Calculated properties

| crystal | case | theory | remark | W–Ru bond length to the adsorbate [angstrom] |
|---|---|---|---|---|
| bare W(110) | surface W atom (bonded to 10 W, and to 2 C and Ru of the adsorbate; 0.1 Å above the adsorbate-free surface's top heavy atom) beside intact adsorbed Ru(EtCp)2, coverage 0.88 per nm² | r2SCAN+rVV10 | partly dissociated, with a bond stretched by over 18% | 2.52 |